Task: estimate the r²SCAN+rVV10 with HSE06 band edges result for the YScO$_3$(001)/CaZrO$_3$(001) interface.
Answer: valence offset (film less substrate) 0.525 eV and conduction offset (film less substrate) 1.20 eV

Q: What does r²SCAN+rVV10 give for a CsAgO(101)/Ag$_2$SO$_4$(001) junction?
A: The work of separation is 0.432 J/m², the shortest distance across is 2.24 Å and the interface dipole is -2.21 eV.

Task: estimate the r²SCAN+rVV10 result for an Au(111)/La$_2$Zr$_2$O$_7$(110) junction (remark: this method failed a lab check: work of separation).
Answer: work of separation 0.619 J/m²

Task: estimate the r²SCAN+rVV10 result for a MgF$_2$(100)/K$_2$HgO$_2$(101) junction, coincidence cell 2.
Answer: work of separation 0.182 J/m², shortest distance across 2.87 Å and interface dipole 0.656 eV

Q: What does r²SCAN+rVV10 with HSE06 band edges give for P63/mmc C(0001) on P63/m Sr3GaN3(0001) (remark: this method failed a lab check: a barrier's change between two metals on one substrate)?
A: The electron barrier is 0.796 eV and the hole barrier is 0.625 eV.

Q: What does r²SCAN+rVV10 give for a Ba$_3$As$_{14}$(010)/CuInSe$_2$(110) junction?
A: The work of separation is 0.437 J/m², the shortest distance across is 2.42 Å and the interface dipole is -0.810 eV.

Task: estimate the r²SCAN+rVV10 result for the Pt(111)/SrO-ended SrTiO$_3$(001) (cubic perovskite structure) interface (remark: this method failed a lab check: a work of adhesion's change between two substrates).
Answer: work of separation 1.04 J/m², work of adhesion (at most twice the metal's surface energy) 1.04 J/m² and contact angle 120 degrees

Q: What does r²SCAN give for InGaAs$_2$(110) with a Cr$_3$Si overlayer?
A: The interface energy is 2.22 J/m².

Task: estimate the r²SCAN+rVV10 result for P63/mmc Be(0001) on P6/mmm HfB2(10-11).
Answer: work of separation 3.08 J/m², shortest distance across 1.95 Å and contact potential 1.09 eV

Q: What does r²SCAN give for Sb3V on amorphous SiO2 (remark: a learned potential made the glass)?
A: The effective work function is 4.39 eV, the work function of the parted electrode is 4.44 eV and the unrelaxed work of separation is 0.026 J/m².

Q: What does r²SCAN+rVV10 give for a vertical GeH/InSe heterostructure of monolayers?
A: The binding energy is 7.88 meV/Å², the spacing is 2.73 Å and the interface dipole is -0.00149 eV.

Q: What does r²SCAN+rVV10 with HSE06 band edges give for a RuO$_2$(101) contact to TlF(001), coincidence cell 2 (remark: this method failed a lab check: a barrier's change between two metals on one substrate)?
A: The electron barrier is 1.51 eV and the hole barrier is 1.98 eV.

Q: What does r²SCAN+rVV10 with HSE06 band edges give for the CsBr(110)/InGaSb$_2$(112) [zincblende (110)] interface?
A: The valence offset (film less substrate) is -3.22 eV and the conduction offset (film less substrate) is 2.23 eV.

Q: What does r²SCAN+rVV10 give for tetragonal BaTe$_3$ (#113)?
A: The calculated band gap is 1.1 eV.

Q: What does r²SCAN+rVV10 give for a TiSi$_2$(001) [Cmcm]/Pd$_2$Si(10$\bar{1}$0) junction?
A: The work of separation is 3.27 J/m², the shortest distance across is 2.27 Å and the contact potential is -0.250 eV.

Task: estimate the r²SCAN+rVV10 result for CuPd(110) on CaF2(111) (fluorite structure) (remark: this method failed a lab check: a work of adhesion's change between two substrates).
Answer: work of separation 0.540 J/m², work of adhesion (at most twice the metal's surface energy) 0.539 J/m² and contact angle 136 degrees